Calculated properties

When AuCuNi4 [#164] (SL with (m, n) = (2, 2)) is calculated with DFT (PBEsol), the magnetic moment per atom is 0.35 Bohr magnetons per atom.
We ran DFT (r2SCAN) on WPt2Co [Cmcm] and found that its magnetic moment per atom is 0.38 Bohr magnetons per atom.
We ran rev-vdW-DF2 on PtMnS4 [#12] and found that its magnetic moment per atom is 0.47 Bohr magnetons per atom.
When CrMnB2 [#119] (SL with (m, n) = (1, 1)) is calculated with HSE12, the magnetic moment per atom is 0.88 Bohr magnetons per atom.
We ran MS1 on Cu4Ni3Mo [#115] and found that its magnetic moment per atom is 0.20 Bohr magnetons per atom.
We ran hybrid DFT (HSE06) on NiCoPd4 [#129] and found that its magnetic moment per atom is 0.77 Bohr magnetons per atom.
We ran optPBE-vdW on Ti2FeRh [Fm-3m] and found that its magnetic moment per atom is 0.16 Bohr magnetons per atom.
We ran DFT (PBEsol) on RuFeV2Ta4 [#123] (SL with (m, n) = (1, 1)) and found that its magnetic moment per atom is 0.03 Bohr magnetons per atom.
We ran DFT (r2SCAN) on RuCo3NbTa [#10] (SL with (m, n) = (1, 1)) (remark: doubtful) and found that its magnetic moment per atom is 0.81 Bohr magnetons per atom.
When TiNi4 [R-3m] is calculated with HISS, the magnetic moment per atom is 0.62 Bohr magnetons per atom.
We ran DFT (r2SCAN) on D03 GaFe3 and found that its magnetic moment per atom is 1.81 Bohr magnetons per atom.
When PdPtNi6 [P-6m2] (1 + 1 superlattice) is calculated with TASK, the magnetic moment per atom is 0.70 Bohr magnetons per atom.
When AuAgCe2Ge2 [#156] (SL with (m, n) = (1, 1)) is calculated with hybrid DFT (HSE06), the magnetic moment per atom is 0.34 Bohr magnetons per atom.
When WReTe4 [#187] (SL with (m, n) = (1, 1)) is calculated with rev-vdW-DF2, the magnetic moment per atom is 0.07 Bohr magnetons per atom.
When BiU2SbTe2 [#11] (SL with (m, n) = (2, 2)) is calculated with DFT (r2SCAN), the magnetic moment per atom is 0.95 Bohr magnetons per atom.
We ran optPBE-vdW on Co2FeMnSi2 [#14] (SL with (m, n) = (2, 2)) and found that its magnetic moment per atom is 0.92 Bohr magnetons per atom.